transition-state theory with Eckart tunneling on r²SCAN-D4//ωB97X-D3(BJ) (ωB97X-V for some structures) predicts that the gas-phase oxidative addition Ru(C6H6) + NH3 → RuH(C6H6)(NH2) (remark: the same calculation in ωB97M-V missed its lab check on rates; needs a change of spin, so may be far slower; may be far slower at low pressure) has a log10 of the rate constant in cm³ molecule⁻¹ s⁻¹ (100 °C, triplet path, high-pressure limit) of -9.5, a log10 of the rate constant in cm³ molecule⁻¹ s⁻¹ (200 °C, triplet path, high-pressure limit) of -9.9, a log10 of the rate constant in cm³ molecule⁻¹ s⁻¹ (300 °C, triplet path, high-pressure limit) of -10.2 and a log10 of the rate constant in cm³ molecule⁻¹ s⁻¹ (400 °C, triplet path, high-pressure limit) of -10.4. transition-state theory with Eckart tunneling on PW6B95-D3(BJ)//ωB97X-D3(BJ) gives the gas-phase reaction HCl + cyclo[OSiH2OSiH2] → HOSiH2OSiH2Cl (second reactant: a molecular model of a siloxane ring of two Si; surface modeled: silica) (remark: not checked against measurements; part of the path wasn't followed, so the barrier may be higher) a log10 of the rate constant in cm³ molecule⁻¹ s⁻¹ (100 °C, high-pressure limit) of -17.9, a log10 of the rate constant in cm³ molecule⁻¹ s⁻¹ (200 °C, high-pressure limit) of -16.7, a log10 of the rate constant in cm³ molecule⁻¹ s⁻¹ (300 °C, high-pressure limit) of -16.0 and a log10 of the rate constant in cm³ molecule⁻¹ s⁻¹ (400 °C, high-pressure limit) of -15.4. transition-state theory with Eckart tunneling on r²SCAN-D4//ωB97X-D3(BJ) predicts that gas-phase silyl group transfer between TaCl$_{5}$ and Si$_{2}$Cl$_{6}$ producing Ta(SiCl$_{3}$)Cl$_{4}$ and SiCl$_{4}$ (remark: not checked against measurements; a far lower saddle may exist) has a log10 of the rate constant in cm³ molecule⁻¹ s⁻¹ (100 °C, high-pressure limit) of -41.2, a log10 of the rate constant in cm³ molecule⁻¹ s⁻¹ (200 °C, high-pressure limit) of -35.9, a log10 of the rate constant in cm³ molecule⁻¹ s⁻¹ (300 °C, high-pressure limit) of -32.3 and a log10 of the rate constant in cm³ molecule⁻¹ s⁻¹ (400 °C, high-pressure limit) of -29.8. transition-state theory with Eckart tunneling on PW6B95-D3(BJ)//ωB97X-D3(BJ) gives gas-phase silyl group transfer between AlH(CH$_{3}$)$_{2}$ and Si$_{2}$H$_{6}$ producing Al(SiH$_{3}$)(CH$_{3}$)$_{2}$ and SiH$_{4}$ (remark: not checked against measurements) a log10 of the rate constant in cm³ molecule⁻¹ s⁻¹ (100 °C, high-pressure limit) of -22.2, a log10 of the rate constant in cm³ molecule⁻¹ s⁻¹ (200 °C, high-pressure limit) of -20.6, a log10 of the rate constant in cm³ molecule⁻¹ s⁻¹ (300 °C, high-pressure limit) of -19.5 and a log10 of the rate constant in cm³ molecule⁻¹ s⁻¹ (400 °C, high-pressure limit) of -18.7. transition-state theory with Eckart tunneling on PBE0-D3(BJ)//ωB97X-D3(BJ) predicts that the abstraction NbF$_{5}$(g) + CH$_{3}$(g) → NbF$_{4}$(g) + CH$_{3}$F(g) (remark: not checked against measurements) has a log10 of the rate constant in cm³ molecule⁻¹ s⁻¹ (100 °C, high-pressure limit) of -24.7, a log10 of the rate constant in cm³ molecule⁻¹ s⁻¹ (200 °C, high-pressure limit) of -22.1, a log10 of the rate constant in cm³ molecule⁻¹ s⁻¹ (300 °C, high-pressure limit) of -20.4 and a log10 of the rate constant in cm³ molecule⁻¹ s⁻¹ (400 °C, high-pressure limit) of -19.2. transition-state theory with Eckart tunneling on r²SCAN-D4//ωB97X-D3(BJ) predicts that the abstraction reaction SiH$_{2}$Cl$_{2}$ + H → SiH$_{2}$Cl + HCl in the gas phase (remark: part of the path wasn't followed, so the barrier may be higher) has a log10 of the rate constant in cm³ molecule⁻¹ s⁻¹ (100 °C, high-pressure limit) of -15.2, a log10 of the rate constant in cm³ molecule⁻¹ s⁻¹ (200 °C, high-pressure limit) of -14.1, a log10 of the rate constant in cm³ molecule⁻¹ s⁻¹ (300 °C, high-pressure limit) of -13.4 and a log10 of the rate constant in cm³ molecule⁻¹ s⁻¹ (400 °C, high-pressure limit) of -12.9. transition-state theory with Eckart tunneling on ωB97M-V//ωB97X-D3(BJ) predicts that the abstraction Al(C$_{2}$H$_{5}$)$_{3}$(g) + OH(g) → Al(CH$_{3}$CH)(C$_{2}$H$_{5}$)$_{2}$(g) + H$_{2}$O(g) (remark: in ωB97M-V at 300 °C it's limited by collisions, so only an upper bound; overstated, as the saddle lies below the reactants; the pair may be trapped as a complex) has a log10 of the rate constant in cm³ molecule⁻¹ s⁻¹ (100 °C, high-pressure limit) of -9.2, a log10 of the rate constant in cm³ molecule⁻¹ s⁻¹ (200 °C, high-pressure limit) of -9.2, a log10 of the rate constant in cm³ molecule⁻¹ s⁻¹ (300 °C, high-pressure limit) of -9.1 and a log10 of the rate constant in cm³ molecule⁻¹ s⁻¹ (400 °C, high-pressure limit) of -9.1. transition-state theory with Eckart tunneling on r²SCAN-D4//ωB97X-D3(BJ) gives the gas-phase proton-transfer reaction HfI$_{4}$ + HCl → HfClI$_{3}$ + HI (remark: the same calculation in ωB97M-V missed its lab check on rates) a log10 of the rate constant in cm³ molecule⁻¹ s⁻¹ (100 °C, high-pressure limit) of -14.5, a log10 of the rate constant in cm³ molecule⁻¹ s⁻¹ (200 °C, high-pressure limit) of -14.0, a log10 of the rate constant in cm³ molecule⁻¹ s⁻¹ (300 °C, high-pressure limit) of -13.7 and a log10 of the rate constant in cm³ molecule⁻¹ s⁻¹ (400 °C, high-pressure limit) of -13.4. transition-state theory with Eckart tunneling on ωB97M-V//ωB97X-D3(BJ) predicts that the gas-phase proton-transfer reaction SiH(CH$_{3}$)$_{3}$ + HCl → SiCl(CH$_{3}$)$_{3}$ + H$_{2}$ (remark: this method missed its lab check on rates) has a log10 of the rate constant in cm³ molecule⁻¹ s⁻¹ (100 °C, high-pressure limit) of -30.8, a log10 of the rate constant in cm³ molecule⁻¹ s⁻¹ (200 °C, high-pressure limit) of -27.0, a log10 of the rate constant in cm³ molecule⁻¹ s⁻¹ (300 °C, high-pressure limit) of -24.5 and a log10 of the rate constant in cm³ molecule⁻¹ s⁻¹ (400 °C, high-pressure limit) of -22.7. transition-state theory with Eckart tunneling on PBE0-D3(BJ)//ωB97X-D3(BJ) predicts that the gas-phase reaction Hf(CH3O)3Cp + cyclo[CH2SiH2CH2SiH2] → Hf(CH2SiH2CH2SiH2OCH3)(CH3O)2Cp (second reactant: a molecular model of a carbosilane ring of two Si; surface modeled: a low-k organosilicate) (remark: not checked against measurements) has a log10 of the rate constant in cm³ molecule⁻¹ s⁻¹ (100 °C, high-pressure limit) of -24.2, a log10 of the rate constant in cm³ molecule⁻¹ s⁻¹ (200 °C, high-pressure limit) of -22.7, a log10 of the rate constant in cm³ molecule⁻¹ s⁻¹ (300 °C, high-pressure limit) of -21.6 and a log10 of the rate constant in cm³ molecule⁻¹ s⁻¹ (400 °C, high-pressure limit) of -20.9. transition-state theory with Eckart tunneling on PBE0-D3(BJ)//ωB97X-D3(BJ) gives the gas-phase oxidative addition CuCp + Si2H6 → Cu(SiH3)2Cp (remark: the same calculation in ωB97M-V missed its lab check on rates; in ωB97M-V at 300 °C it's limited by collisions, so only an upper bound; overstated, as the saddle lies below the reactants; may be far slower at low pressure) a log10 of the rate constant in cm³ molecule⁻¹ s⁻¹ (100 °C, high-pressure limit) of -9.5, a log10 of the rate constant in cm³ molecule⁻¹ s⁻¹ (200 °C, high-pressure limit) of -9.4, a log10 of the rate constant in cm³ molecule⁻¹ s⁻¹ (300 °C, high-pressure limit) of -9.4 and a log10 of the rate constant in cm³ molecule⁻¹ s⁻¹ (400 °C, high-pressure limit) of -9.3. transition-state theory with Eckart tunneling on r²SCAN-D4//ωB97X-D3(BJ) gives the gas-phase proton-transfer reaction ScCl$_{3}$ + N$_{2}$H$_{4}$ → Sc(NH$_{2}$NH)Cl$_{2}$ + HCl (remark: the same calculation in ωB97M-V missed its lab check on rates; overstated, as the saddle lies below the reactants; the pair may be trapped as a complex) a log10 of the rate constant in cm³ molecule⁻¹ s⁻¹ (100 °C, high-pressure limit) of -13.0, a log10 of the rate constant in cm³ molecule⁻¹ s⁻¹ (200 °C, high-pressure limit) of -12.3, a log10 of the rate constant in cm³ molecule⁻¹ s⁻¹ (300 °C, high-pressure limit) of -12.2 and a log10 of the rate constant in cm³ molecule⁻¹ s⁻¹ (400 °C, high-pressure limit) of -12.2. transition-state theory with Eckart tunneling on ωB97M-V//ωB97X-D3(BJ) predicts that the gas-phase ligand exchange Ir(acac)(cod) + AlH3 → IrH(cod) + AlH2(acac) (acac: acetylacetonate, cod: 1,5-cyclooctadiene) (remark: not checked against measurements; in ωB97M-V at 300 °C it's limited by collisions, so only an upper bound; overstated, as the saddle lies below the reactants; the pair may be trapped as a complex) has a log10 of the rate constant in cm³ molecule⁻¹ s⁻¹ (100 °C, high-pressure limit) of -9.4, a log10 of the rate constant in cm³ molecule⁻¹ s⁻¹ (200 °C, high-pressure limit) of -9.3, a log10 of the rate constant in cm³ molecule⁻¹ s⁻¹ (300 °C, high-pressure limit) of -9.3 and a log10 of the rate constant in cm³ molecule⁻¹ s⁻¹ (400 °C, high-pressure limit) of -9.3. transition-state theory with Eckart tunneling on ωB97M-V//ωB97X-D3(BJ) predicts that the gas-phase reaction WF6 + cyclo[OSiH2OSiH2OSiH2OSiH2] → W(OSiH2OSiH2OSiH2OSiH2F)F5 (second reactant: a molecular model of a siloxane ring of four Si; surface modeled: silica) (remark: not checked against measurements; part of the path wasn't followed, so the barrier may be higher) has a log10 of the rate constant in cm³ molecule⁻¹ s⁻¹ (100 °C, high-pressure limit) of -26.3, a log10 of the rate constant in cm³ molecule⁻¹ s⁻¹ (200 °C, high-pressure limit) of -24.0, a log10 of the rate constant in cm³ molecule⁻¹ s⁻¹ (300 °C, high-pressure limit) of -22.5 and a log10 of the rate constant in cm³ molecule⁻¹ s⁻¹ (400 °C, high-pressure limit) of -21.5. transition-state theory with Eckart tunneling on r²SCAN-D4//ωB97X-D3(BJ) gives the addition reaction VOCl$_{3}$ + SiH$_{4}$ → V(SiH$_{3}$)(OH)Cl$_{3}$ in the gas phase (remark: not checked against measurements; may be far slower at low pressure) a log10 of the rate constant in cm³ molecule⁻¹ s⁻¹ (100 °C, high-pressure limit) of -36.0, a log10 of the rate constant in cm³ molecule⁻¹ s⁻¹ (200 °C, high-pressure limit) of -31.4, a log10 of the rate constant in cm³ molecule⁻¹ s⁻¹ (300 °C, high-pressure limit) of -28.2 and a log10 of the rate constant in cm³ molecule⁻¹ s⁻¹ (400 °C, high-pressure limit) of -26.0. transition-state theory with Eckart tunneling on r²SCAN-D4//ωB97X-D3(BJ) gives the gas-phase protolysis MoH2Cp2 + HCl → MoH2CpCl + CpH (remark: the same calculation in ωB97M-V missed its lab check on rates) a log10 of the rate constant in cm³ molecule⁻¹ s⁻¹ (100 °C, high-pressure limit) of -27.1, a log10 of the rate constant in cm³ molecule⁻¹ s⁻¹ (200 °C, high-pressure limit) of -24.1, a log10 of the rate constant in cm³ molecule⁻¹ s⁻¹ (300 °C, high-pressure limit) of -22.2 and a log10 of the rate constant in cm³ molecule⁻¹ s⁻¹ (400 °C, high-pressure limit) of -20.8. transition-state theory with Eckart tunneling on ωB97M-V//ωB97X-D3(BJ) predicts that gas-phase silyl group transfer between NbCl$_{5}$ and SiH$_{4}$ producing Nb(SiH$_{3}$)Cl$_{4}$ and HCl (remark: not checked against measurements) has a log10 of the rate constant in cm³ molecule⁻¹ s⁻¹ (100 °C, high-pressure limit) of -30.7, a log10 of the rate constant in cm³ molecule⁻¹ s⁻¹ (200 °C, high-pressure limit) of -26.9, a log10 of the rate constant in cm³ molecule⁻¹ s⁻¹ (300 °C, high-pressure limit) of -24.4 and a log10 of the rate constant in cm³ molecule⁻¹ s⁻¹ (400 °C, high-pressure limit) of -22.5. transition-state theory with Eckart tunneling on PBE0-D3(BJ)//ωB97X-D3(BJ) predicts that gas-phase silyl group transfer between Ga(C$_{2}$H$_{5}$)$_{3}$ and Si$_{2}$H$_{6}$ producing Ga(C$_{2}$H$_{5}$)$_{2}$(SiH$_{3}$) and SiH$_{3}$CH$_{2}$CH$_{3}$ (remark: not checked against measurements) has a log10 of the rate constant in cm³ molecule⁻¹ s⁻¹ (100 °C, high-pressure limit) of -31.7, a log10 of the rate constant in cm³ molecule⁻¹ s⁻¹ (200 °C, high-pressure limit) of -28.2, a log10 of the rate constant in cm³ molecule⁻¹ s⁻¹ (300 °C, high-pressure limit) of -25.9 and a log10 of the rate constant in cm³ molecule⁻¹ s⁻¹ (400 °C, high-pressure limit) of -24.3. transition-state theory with Eckart tunneling on PW6B95-D3(BJ)//ωB97X-D3(BJ) gives the gas-phase addition MoO2F2 + Si2H6 → MoO(SiH3O)(SiH3)F2 (remark: not checked against measurements; may be far slower at low pressure) a log10 of the rate constant in cm³ molecule⁻¹ s⁻¹ (100 °C, high-pressure limit) of -29.3, a log10 of the rate constant in cm³ molecule⁻¹ s⁻¹ (200 °C, high-pressure limit) of -26.2, a log10 of the rate constant in cm³ molecule⁻¹ s⁻¹ (300 °C, high-pressure limit) of -24.2 and a log10 of the rate constant in cm³ molecule⁻¹ s⁻¹ (400 °C, high-pressure limit) of -22.7. transition-state theory with Eckart tunneling on PBE0-D3(BJ)//ωB97X-D3(BJ) gives the gas-phase reaction Ru(C2H5)Cp(CO)2 + Si(NH2)4 → Ru(NH2)Cp(CO)2 + Si(NH2)3(CH2CH3) (second reactant: a molecular model of an amino group; surface modeled: silicon nitride) (remark: not checked against measurements; another of the model's groups binds in the highest saddle, which may lie too low; part of the path wasn't followed, so the barrier may be higher) a log10 of the rate constant in cm³ molecule⁻¹ s⁻¹ (100 °C, high-pressure limit) of -46.6, a log10 of the rate constant in cm³ molecule⁻¹ s⁻¹ (200 °C, high-pressure limit) of -40.4, a log10 of the rate constant in cm³ molecule⁻¹ s⁻¹ (300 °C, high-pressure limit) of -36.3 and a log10 of the rate constant in cm³ molecule⁻¹ s⁻¹ (400 °C, high-pressure limit) of -33.5. transition-state theory with Eckart tunneling on ωB97M-V//ωB97X-D3(BJ) gives the gas-phase abstraction Mo(N(CH3)2)4 + OH → Mo(CH3NCH2)(N(CH3)2)3 + H2O (remark: not checked against measurements; in ωB97M-V at 300 °C it's limited by collisions, so only an upper bound; spin-contaminated; part of the path wasn't followed, so the barrier may be higher; overstated, as the saddle lies below the reactants) a log10 of the rate constant in cm³ molecule⁻¹ s⁻¹ (100 °C, high-pressure limit) of -9.3, a log10 of the rate constant in cm³ molecule⁻¹ s⁻¹ (200 °C, high-pressure limit) of -9.2, a log10 of the rate constant in cm³ molecule⁻¹ s⁻¹ (300 °C, high-pressure limit) of -9.2 and a log10 of the rate constant in cm³ molecule⁻¹ s⁻¹ (400 °C, high-pressure limit) of -9.1. transition-state theory with Eckart tunneling on PW6B95-D3(BJ)//ωB97X-D3(BJ) predicts that the gas-phase reaction MoCl5 + HOSiH2OSiH2OH → Mo(OSiH2OSiH2OH)Cl4 + HCl (second reactant: a molecular model of a pair of neighbouring silanols; surface modeled: silica) (remark: not checked against measurements; a proton relay through the neighboring OH wasn't searched, and can be far lower) has a log10 of the rate constant in cm³ molecule⁻¹ s⁻¹ (100 °C, high-pressure limit) of -16.0, a log10 of the rate constant in cm³ molecule⁻¹ s⁻¹ (200 °C, high-pressure limit) of -16.1, a log10 of the rate constant in cm³ molecule⁻¹ s⁻¹ (300 °C, high-pressure limit) of -16.1 and a log10 of the rate constant in cm³ molecule⁻¹ s⁻¹ (400 °C, high-pressure limit) of -16.1. transition-state theory with Eckart tunneling on r²SCAN-D4//ωB97X-D3(BJ) gives the gas-phase reaction WCl5 + cyclo[NHSiH2NHSiH2] → W(NHSiH2NHSiH2Cl)Cl4 (second reactant: a molecular model of a silazane ring of two Si; surface modeled: silicon nitride) (remark: not checked against measurements; a structure keeps a stray imaginary mode; overstated, as the saddle lies below the reactants; strong spin-orbit coupling is left out) a log10 of the rate constant in cm³ molecule⁻¹ s⁻¹ (100 °C, high-pressure limit) of -9.6, a log10 of the rate constant in cm³ molecule⁻¹ s⁻¹ (200 °C, high-pressure limit) of -10.0, a log10 of the rate constant in cm³ molecule⁻¹ s⁻¹ (300 °C, high-pressure limit) of -10.7 and a log10 of the rate constant in cm³ molecule⁻¹ s⁻¹ (400 °C, high-pressure limit) of -11.4. transition-state theory with Eckart tunneling on r²SCAN-D4//ωB97X-D3(BJ) predicts that the vapor-phase exchange reaction of MoOCl$_{4}$ with SiH$_{3}$N(CH$_{3}$)$_{2}$ yielding MoO(N(CH$_{3}$)$_{2}$)Cl$_{3}$ + SiH$_{3}$Cl (remark: not checked against measurements) has a log10 of the rate constant in cm³ molecule⁻¹ s⁻¹ (100 °C, high-pressure limit) of -20.2, a log10 of the rate constant in cm³ molecule⁻¹ s⁻¹ (200 °C, high-pressure limit) of -19.4, a log10 of the rate constant in cm³ molecule⁻¹ s⁻¹ (300 °C, high-pressure limit) of -18.9 and a log10 of the rate constant in cm³ molecule⁻¹ s⁻¹ (400 °C, high-pressure limit) of -18.4. transition-state theory with Eckart tunneling on r²SCAN-D4//ωB97X-D3(BJ) gives the gas-phase reaction MoOF4 + Si(NH2)4 → MoO(NHSi(NH2)3)F3 + HF (second reactant: a molecular model of an amino group; surface modeled: silicon nitride) (remark: not checked against measurements; part of the path wasn't followed, so the barrier may be higher) a log10 of the rate constant in cm³ molecule⁻¹ s⁻¹ (100 °C, high-pressure limit) of -16.4, a log10 of the rate constant in cm³ molecule⁻¹ s⁻¹ (200 °C, high-pressure limit) of -15.9, a log10 of the rate constant in cm³ molecule⁻¹ s⁻¹ (300 °C, high-pressure limit) of -15.6 and a log10 of the rate constant in cm³ molecule⁻¹ s⁻¹ (400 °C, high-pressure limit) of -15.3. transition-state theory with Eckart tunneling on PW6B95-D3(BJ)//ωB97X-D3(BJ) predicts that gas-phase ligand exchange between Ir(CH$_{2}$CHCH$_{2}$)(CO)$_{3}$ and SiH$_{2}$Cl$_{2}$ to form IrCl(CO)$_{3}$ and SiH$_{2}$ClCH$_{2}$CHCH$_{2}$ (remark: not checked against measurements; part of the path wasn't followed, so the barrier may be higher) has a log10 of the rate constant in cm³ molecule⁻¹ s⁻¹ (100 °C, high-pressure limit) of -29.5, a log10 of the rate constant in cm³ molecule⁻¹ s⁻¹ (200 °C, high-pressure limit) of -26.5, a log10 of the rate constant in cm³ molecule⁻¹ s⁻¹ (300 °C, high-pressure limit) of -24.5 and a log10 of the rate constant in cm³ molecule⁻¹ s⁻¹ (400 °C, high-pressure limit) of -23.1. transition-state theory with Eckart tunneling on r²SCAN-D4//ωB97X-D3(BJ) gives the gas-phase oxidative addition NiCl2 + H2O → NiH(OH)Cl2 (remark: the same calculation in ωB97M-V missed its lab check on rates; needs a change of spin, so may be far slower; may be far slower at low pressure; a path in another spin may be far faster) a log10 of the rate constant in cm³ molecule⁻¹ s⁻¹ (100 °C, triplet path, high-pressure limit) of -47.6, a log10 of the rate constant in cm³ molecule⁻¹ s⁻¹ (200 °C, triplet path, high-pressure limit) of -39.9, a log10 of the rate constant in cm³ molecule⁻¹ s⁻¹ (300 °C, triplet path, high-pressure limit) of -34.8 and a log10 of the rate constant in cm³ molecule⁻¹ s⁻¹ (400 °C, triplet path, high-pressure limit) of -31.2. transition-state theory with Eckart tunneling on PBE0-D3(BJ)//ωB97X-D3(BJ) predicts that the gas-phase reaction SiCl(CH3)3 + SiH3OSiOSiH3 → Si(CH3)3(SiCl(OSiH3)2) (second reactant: a molecular model of a twofold Si, which is a silylene; surface modeled: silica) (remark: not checked against measurements) has a log10 of the rate constant in cm³ molecule⁻¹ s⁻¹ (100 °C, high-pressure limit) of -22.1, a log10 of the rate constant in cm³ molecule⁻¹ s⁻¹ (200 °C, high-pressure limit) of -20.7, a log10 of the rate constant in cm³ molecule⁻¹ s⁻¹ (300 °C, high-pressure limit) of -19.8 and a log10 of the rate constant in cm³ molecule⁻¹ s⁻¹ (400 °C, high-pressure limit) of -19.2. transition-state theory with Eckart tunneling on PW6B95-D3(BJ)//ωB97X-D3(BJ) predicts that the gas-phase abstraction MoOCl3 + CH3 → MoOCl2 + CH3Cl (remark: not checked against measurements) has a log10 of the rate constant in cm³ molecule⁻¹ s⁻¹ (100 °C, high-pressure limit) of -15.7, a log10 of the rate constant in cm³ molecule⁻¹ s⁻¹ (200 °C, high-pressure limit) of -15.1, a log10 of the rate constant in cm³ molecule⁻¹ s⁻¹ (300 °C, high-pressure limit) of -14.8 and a log10 of the rate constant in cm³ molecule⁻¹ s⁻¹ (400 °C, high-pressure limit) of -14.5. transition-state theory with Eckart tunneling on ωB97M-V//ωB97X-D3(BJ) gives the gas-phase reaction Si(CH3)3(NHSi(CH3)3) + Si(NH2)(OSiH3)3 → Si(CH3)3(NHSi(OSiH3)3) + Si(CH3)3(NH2) (second reactant: a molecular model of an amino group on oxide; surface modeled: silicon oxynitride) (remark: not checked against measurements) a log10 of the rate constant in cm³ molecule⁻¹ s⁻¹ (100 °C, high-pressure limit) of -37.3, a log10 of the rate constant in cm³ molecule⁻¹ s⁻¹ (200 °C, high-pressure limit) of -33.4, a log10 of the rate constant in cm³ molecule⁻¹ s⁻¹ (300 °C, high-pressure limit) of -30.8 and a log10 of the rate constant in cm³ molecule⁻¹ s⁻¹ (400 °C, high-pressure limit) of -29.0. transition-state theory with Eckart tunneling on PW6B95-D3(BJ)//ωB97X-D3(BJ) predicts that the gas-phase protolysis Rh(cod)Cp + N2H4 → Rh(NH2NH)(cod) + CpH (cod: 1,5-cyclooctadiene) (remark: the same calculation in ωB97M-V missed its lab check on rates) has a log10 of the rate constant in cm³ molecule⁻¹ s⁻¹ (100 °C, high-pressure limit) of -33.9, a log10 of the rate constant in cm³ molecule⁻¹ s⁻¹ (200 °C, high-pressure limit) of -29.8, a log10 of the rate constant in cm³ molecule⁻¹ s⁻¹ (300 °C, high-pressure limit) of -27.2 and a log10 of the rate constant in cm³ molecule⁻¹ s⁻¹ (400 °C, high-pressure limit) of -25.3. transition-state theory with Eckart tunneling on PW6B95-D3(BJ)//ωB97X-D3(BJ) gives the gas-phase abstraction reaction of RhCl3 with SiH3 to give RhCl2 and SiH3Cl (remark: not checked against measurements; in ωB97M-V at 300 °C it's limited by collisions, so only an upper bound; a ground state's spin is unsure; needs a change of spin, so may be far slower; overstated, as the saddle lies below the reactants) a log10 of the rate constant in cm³ molecule⁻¹ s⁻¹ (100 °C, doublet path, high-pressure limit) of -9.4, a log10 of the rate constant in cm³ molecule⁻¹ s⁻¹ (200 °C, doublet path, high-pressure limit) of -9.3, a log10 of the rate constant in cm³ molecule⁻¹ s⁻¹ (300 °C, doublet path, high-pressure limit) of -9.3 and a log10 of the rate constant in cm³ molecule⁻¹ s⁻¹ (400 °C, doublet path, high-pressure limit) of -9.2.